First-principles data

crystal & space group & system & theory & shortest Pd–Se separation, defect charge 0 [Å] & palladium displacement from the lattice site in the 0 charge state [Å] & shortest Pd–Se separation, defect charge -1 [Å] & palladium displacement from the lattice site in the -1 charge state [Å] \\
\hline
ordered Mg$_{0.25}$Zn$_{0.75}$Se & P$\bar{4}$3m, cubic & Pd incorporated on the Mg sublattice, ordered phase of the alloy & r2SCAN & 2.51 & 0.21 & 2.54 & 0.02 \\